Calculated properties

Within r²SCAN+rVV10, Tm₂HgSe₄ [#227] is found to have an electron effective mass of 0.08 mₑ.
MoBr₆ [#148] was studied in r²SCAN+rVV10, where its electron effective mass equals 0.84 mₑ.
Mn₂O(BO₃) [#14] was studied in r²SCAN+U, where its electron effective mass equals 13.00 mₑ.
Within r2SCAN, Sr₄Pd₄O₁₁ [#6] is found to have an electron effective mass of 1.60 mₑ.